First-principles data

the gas-phase dissociative electron attachment e⁻ + Mn(OH)(acac) → Mn(OH)⁻ + acac, acac: acetylacetonato
functional: r2SCAN-D4//ωB97X-D3(BJ)
remark: not checked against measurements
thermochemical threshold energy at 0 K: 3.58 eV